When vanadium (V, which isn't a vacancy) on Si's site in Si2N2O in Cmc21 (charge 0, spin 1/2, about C1 symmetry, nucleus: Si with 1 O at 1.62 Å and 3 N at 1.72 Å, 3.03 Å from the atom with the most spin, mean of 2 alike) is calculated with PBEsol on HSE06 geometries, the net spin on the atom (in its Voronoi cell) is 0.010 electrons.

We ran PBEsol on HSE06 geometries on Rh replacing In in bixbyite indium(III) oxide in Ia-3, #206 (charge +1, spin 1/2, on the In site with 6 O at a mean 2.18 Å, about Ci symmetry, nucleus: Rh with 6 O at 1.99 to 2.05 Å, part of the defect and with the most spin) and found that its net spin on the atom (in its Voronoi cell) is 0.595 electrons.

We ran r2SCAN on HSE06 geometries on the complex formed by La replacing Al and Cl replacing O in α-aluminum oxide in R-3c, #167 (charge 0, spin 1/2, about C1 symmetry, nucleus: La with 8 O at 2.16 to 2.81 Å and 1 Cl at 2.61 Å, part of the defect and with the most spin) (remark: this charge is never the stable one) and found that its net spin on the atom (in its Voronoi cell) is 0.322 electrons.

We ran PBEsol on HSE06 geometries on Tc replacing Hf in baddeleyite-type hafnia (charge +1, spin 1, about C1 symmetry, nucleus: Tc with 7 O at 1.93 to 2.15 Å, part of the defect and with the most spin) and found that its net spin on the atom (in its Voronoi cell) is 1.452 electrons.

When the Mg interstitial in silicon (charge +1, spin 1/2, about Td symmetry, nucleus: Si with 4 Si at 2.36 Å, 7.09 Å from the atom with the most spin, mean of 4 alike) is calculated with r2SCAN on HSE06 geometries (remark: probably depends on the cell's size; sensitive to the k-mesh), the net spin on the atom (in its Voronoi cell) is 0.002 electrons.

When the complex formed by the O interstitial and Ti replacing Si in 4H-silicon carbide (4H polytype, charge +1, spin 1/2, on the quasi-cubic site of Si, about Cs symmetry, nucleus: Si with 1 O at 1.69 Å and 3 C at 1.83 to 1.86 Å, 2.67 Å from the atom with the most spin) is calculated with HSE06, the net spin on the atom (in its Voronoi cell) is 0.012 electrons, the net s spin on the atom (in its PAW sphere) is 0.002 electrons, the net p spin on the atom (in its PAW sphere) is 0.009 electrons and the net d spin on the atom (in its PAW sphere) is 0.004 electrons.

When the complex formed by antisite Si on the N sublattice and C replacing N in beta-silicon nitride (charge +1, spin 1/2, on the N site with 3 Si at a mean 1.73 Å and the N site with 3 Si at a mean 1.73 Å, about C1 symmetry, nucleus: Si with 1 C at 1.88 Å and 3 Si at 2.21 to 2.32 Å, part of the defect and with the most spin) is calculated with PBEsol on HSE06 geometries (remark: this charge is never the stable one), the net spin on the atom (in its Voronoi cell) is 0.295 electrons.

We ran r2SCAN on HSE06 geometries on the complex formed by the H interstitial and a P-site vacancy in gallium phosphide (charge -1, spin 1/2, about Cs symmetry, nucleus: Ga with 4 P at 2.35 to 2.37 Å, 3.97 Å from the atom with the most spin) and found that its net spin on the atom (in its Voronoi cell) is 0.029 electrons.

We ran HSE06 on vanadium replacing Mg in magnesium oxide (charge 0, spin 3/2, about Oh symmetry, nucleus: V with 6 O at 2.14 Å, part of the defect and with the most spin) and found that its net spin on the atom (in its Voronoi cell) is 2.673 electrons, its net s spin on the atom (in its PAW sphere) is 0.015 electrons, its net p spin on the atom (in its PAW sphere) is 0.017 electrons and its net d spin on the atom (in its PAW sphere) is 2.593 electrons.

When the complex formed by an O-site vacancy and Zn replacing Sn in rutile tin dioxide in P4₂/mnm, #136 (charge +1, spin 1/2, about Cs symmetry, nucleus: Sn with 6 O at 2.04 to 2.08 Å, 4.77 Å from the atom with the most spin, mean of 2 alike) is calculated with HSE06, the net spin on the atom (in its Voronoi cell) is 0.000 electrons.

We ran HSE06 on the complex formed by Si replacing La and F replacing O in A-lanthana (charge +1, spin 1/2, on the O site with 6 La at a mean 2.73 Å, about C1 symmetry, nucleus: La with 7 O at 2.32 to 2.88 Å, 3.76 Å from the atom with the most spin) (remark: this charge is never the stable one; the cell is far too small for this state) and found that its net spin on the atom (in its Voronoi cell) is 0.115 electrons, its net s spin on the atom (in its PAW sphere) is 0.002 electrons, its net p spin on the atom (in its PAW sphere) is 0.004 electrons, its net d spin on the atom (in its PAW sphere) is 0.049 electrons and its net f spin on the atom (in its PAW sphere) is 0.008 electrons.

We ran HSE06 on Rh on Hf's site in HfZrO4 in Pc (polar orthorhombic phase, Hf and Zr in alternate (001) planes, charge 0, spin 1/2, about C1 symmetry, nucleus: Rh with 6 O at 1.94 to 2.09 Å, part of the defect and with the most spin) and found that its net spin on the atom (in its Voronoi cell) is 0.714 electrons, its net s spin on the atom (in its PAW sphere) is 0.003 electrons, its net p spin on the atom (in its PAW sphere) is 0.007 electrons, its net d spin on the atom (in its PAW sphere) is 0.688 electrons and its net f spin on the atom (in its PAW sphere) is 0.001 electrons.

When the complex formed by Zr replacing Al and Ti replacing Al in aluminum nitride (charge -1, spin 1/2, about Cs symmetry, nucleus: Ti with 4 N at 2.01 to 2.09 Å, part of the defect, 2.66 Å from the atom with the most spin) is calculated with PBEsol on HSE06 geometries (remark: the ground state is unsure), the net spin on the atom (in its Voronoi cell) is 0.275 electrons.

We ran DD-PBE0 on HSE06 geometries on substitutional Mn in germanium (at the measured lattice, charge -2, spin 5/2, about Td symmetry, nucleus: Ge with 4 Ge at 2.44 to 2.45 Å, 6.19 Å from the atom with the most spin, mean of 12 alike) and found that its net spin on the atom (in its Voronoi cell) is 0.012 electrons.

We ran HSE06 on Ga on As's site next to Zn on Ga's site in zinc-blende GaAs in F-43m (charge 0, spin 1/2, about Cs symmetry, nucleus: Ga with 3 As at 2.42 to 2.47 Å and 1 Ga at 2.50 Å, 2.5 Å from the atom with the most spin, mean of 2 alike) (remark: probably depends on the cell's size) and found that its net spin on the atom (in its Voronoi cell) is 0.128 electrons, its net s spin on the atom (in its PAW sphere) is 0.013 electrons, its net p spin on the atom (in its PAW sphere) is 0.100 electrons and its net d spin on the atom (in its PAW sphere) is 0.010 electrons.

When the Be–vacancy pair in diamond (carbon) (charge +1, spin 1/2, about Cs symmetry, nucleus: C with 3 C at 1.50 to 1.51 Å and 1 Be at 2.03 Å, with the most spin) is calculated with r2SCAN on HSE06 geometries (remark: may not be the lowest state of this charge), the net spin on the atom (in its Voronoi cell) is 0.263 electrons.

When the complex formed by antisite Si on the Hf sublattice and F replacing O in tetragonal hafnium silicate in I4₁/amd, #141 (charge 0, spin 1/2, about C1 symmetry, nucleus: Hf with 8 O at 2.05 to 2.30 Å, 3.17 Å from the atom with the most spin) is calculated with r2SCAN on HSE06 geometries, the net spin on the atom (in its Voronoi cell) is 0.000 electrons.

We ran DD-PBE0 on HSE06 geometries on Ga on Si's site next to interstitial H in zinc-blende SiGe in F-43m (an ordered alloy, charge -1, spin 1/2, about Cs symmetry, nucleus: Si with 4 Ge at 2.38 to 2.40 Å, 8.23 Å from the atom with the most spin) (remark: this charge is never the stable one; probably depends on the cell's size) and found that its net spin on the atom (in its Voronoi cell) is 0.011 electrons.

We ran PBEsol on HSE06 geometries on the complex formed by the H interstitial and Si replacing In in indium phosphide (charge +1, spin 1/2, about C3v symmetry, nucleus: In with 4 P at 2.54 to 2.59 Å, 6.86 Å from the atom with the most spin, mean of 3 alike) (remark: this charge is never the stable one) and found that its net spin on the atom (in its Voronoi cell) is 0.019 electrons.

When Ca replacing Ga in gallium nitride (charge +1, spin 1, about Cs symmetry, nucleus: Ca with 4 N at 2.19 to 2.26 Å, part of the defect, 2.26 Å from the atom with the most spin) is calculated with PBEsol on HSE06 geometries, the net spin on the atom (in its Voronoi cell) is 0.056 electrons.

When the complex formed by an O-site vacancy and F replacing O in quartz-type germania (charge 0, spin 1/2, about C1 symmetry, nucleus: F with 1 Ge at 1.73 Å, part of the defect, 3.17 Å from the atom with the most spin) is calculated with r2SCAN on HSE06 geometries (remark: this charge is never the stable one), the net spin on the atom (in its Voronoi cell) is 0.008 electrons.

When F on O's site next to Ga on Zr's site in monoclinic ZrO2 in P21/c (charge +1, spin 1/2, on the O site with 3 Zr at a mean 2.09 Å, about C1 symmetry, nucleus: O with 3 Zr at 2.04 to 2.19 Å, 2.8 Å from the atom with the most spin) is calculated with r2SCAN on HSE06 geometries (remark: a lower, rearranged state exists), the net spin on the atom (in its Voronoi cell) is 0.043 electrons.

We ran r2SCAN on HSE06 geometries on vanadium replacing Ti in anatase (titanium dioxide) (charge +2, spin 1/2, about C1 symmetry, nucleus: O with 3 Ti at 1.91 to 2.00 Å, 2.72 Å from the atom with the most spin, mean of 2 alike) (remark: a lower, rearranged state exists) and found that its net spin on the atom (in its Voronoi cell) is 0.046 electrons.

When F on O's site next to interstitial H in ZrSiO4 in I41/amd (charge +1, spin 1/2, about C1 symmetry, nucleus: F with 1 Si at 1.66 Å and 2 Zr at 2.35 to 2.54 Å, part of the defect, 2.35 Å from the atom with the most spin) is calculated with PBEsol on HSE06 geometries (remark: this charge is never the stable one), the net spin on the atom (in its Voronoi cell) is 0.033 electrons.

We ran r2SCAN on HSE06 geometries on Zn replacing Y in cubic yttria (charge +2, spin 3/2, on the Y site with 6 O at a mean 2.28 Å, about C3 symmetry, nucleus: Y with 6 O at 2.20 to 2.39 Å, 2.39 Å from the atom with the most spin, mean of 3 alike) (remark: a lower, rearranged state exists; the ground state is unsure) and found that its net spin on the atom (in its Voronoi cell) is -0.007 electrons.